First-principles data

At the DFT-PBEsol level, diffusion of the substitutional Cr–Ni-vacancy pair along the Σ3 (111)[1-10] STGB of CsCl-type NiAl (remark: not checked against measurements) shows an energy change on moving the defect from bulk NiAl to the boundary (negative if energetically favourable) of -0.50 eV.